First-principles data

[PBE0-D3(BJ)/SMD//B3LYP-D4] conversion of HF and SiF(NHSiH₃)₃ to SiF₂(NHSiH₃)₂ and SiH₃(NH₂) in an aqueous medium, in pure water, 1 M undissociated molecules, continuum solvation only (remark: checked against only a few measurements; the continuum hydrates HF too weakly): Gibbs energy of reaction at 25 °C = -61.6 kJ/mol
[PBE0-D3(BJ)/SMD//B3LYP-D4] conversion of SiF(SiH₃)₃ and H₂O to HF and Si(OH)(SiH₃)₃ in an aqueous medium, in pure water, 1 M undissociated molecules, continuum solvation only (remark: checked against only a few measurements; the continuum hydrates HF too weakly): Gibbs energy of reaction at 25 °C = 28.7 kJ/mol
[ωB97M-V/SMD//B3LYP-D4] conversion of H₂O and InCl₂(NH₂)(H₂O) to NH₃ and InCl₂(OH)(H₂O) in an aqueous medium, in pure water, 1 M undissociated molecules, continuum solvation only (remark: checked against only a few measurements): Gibbs energy of reaction at 25 °C = 43.0 kJ/mol, electronic energy of reaction = 55.4 kJ/mol
[DLPNO-CCSD(T)/CBS//B3LYP-D4 plus ωB97M-V/SMD solvation] the aqueous reaction CH3C(O)OOH + Si(SiH3)3(SiH2OH) → CH3COOH + Si(SiH3)3(OSiH2OH), undissociated molecules at 1 mol/L in pure water, no explicit solvent (remark: checked against only a few measurements): Gibbs energy of reaction at 25 °C = -506.2 kJ/mol
[PBE0-D3(BJ)/SMD//B3LYP-D4] the aqueous reaction H2O2 + GeH2(OH)(SiH3) → H2O + GeH(OH)2(SiH3), undissociated molecules at 1 mol/L in pure water, no explicit solvent (remark: checked against only a few measurements): Gibbs energy of reaction at 25 °C = -369.8 kJ/mol
[PBE0-D3(BJ)/SMD//B3LYP-D4] the aqueous reaction HCl + Si(OH)3(OGe(OH)3) → Si(OH)4 + GeCl(OH)3, undissociated molecules at 1 mol/L in pure water, no explicit solvent (remark: checked against only a few measurements): Gibbs energy of reaction at 25 °C = -35.6 kJ/mol
[r2SCAN-D4/SMD//B3LYP-D4] aqueous reaction H3PO4 + H8O7Si5 (SMILES O[Si]12O[SiH2]O[SiH](O[SiH2]O1)O[SiH2]O2) → H11O11PSi5 (SMILES O=P(O)(O)O[Si]1(O)O[SiH2]O[SiH](O[SiH2]O)O[SiH2]O1), in pure water, 1 M undissociated molecules, continuum solvation only (remark: checked against only a few measurements): Gibbs energy of reaction at 25 °C = 13.5 kJ/mol
[ωB97M-V/C-PCM//B3LYP-D4] reaction HF + Ge(OH)₃(OGeF₂(OH)) → GeF₃(OH) + Ge(OH)₄ in aqueous solution, in pure water, 1 M undissociated molecules, continuum solvation only (remark: checked against only a few measurements): Gibbs energy of reaction at 25 °C = -4.5 kJ/mol
[r2SCAN-D4/SMD//B3LYP-D4] aqueous reaction H2O + H4O6Si2 (SMILES O[Si]1(O)O[Si](O)(O)O1) → Si(OH)3(OSi(OH)3), in pure water, 1 M undissociated molecules, continuum solvation only (remark: checked against only a few measurements): Gibbs energy of reaction at 25 °C = -78.4 kJ/mol
[ωB97M-V/C-PCM//B3LYP-D4] aqueous process that converts HF + Zn(OH)(OSn(OH)₃)(H₂O)₂ to Sn(OH)₄ + ZnF(OH)(H₂O)₂, in pure water, 1 M undissociated molecules, continuum solvation only (remark: checked against only a few measurements): Gibbs energy of reaction at 25 °C = -45.5 kJ/mol
[ωB97M-V/C-PCM//B3LYP-D4] solution-phase process B(NH₂)₂(NHB(OH)(NH₂)) + H₂O → B(NH₂)₃ + B(OH)₂(NH₂) (solvent: water), in pure water, 1 M undissociated molecules, continuum solvation only (remark: checked against only a few measurements): Gibbs energy of reaction at 25 °C = -43.1 kJ/mol
[LC-ωPBE-D3(BJ)/SMD//B3LYP-D4] conversion of SiHF(GeH₃)₂ and H₂O to SiF(OH)(GeH₃)₂ and H₂ in an aqueous medium, in pure water, 1 M undissociated molecules, continuum solvation only (remark: checked against only a few measurements): Gibbs energy of reaction at 25 °C = -72.7 kJ/mol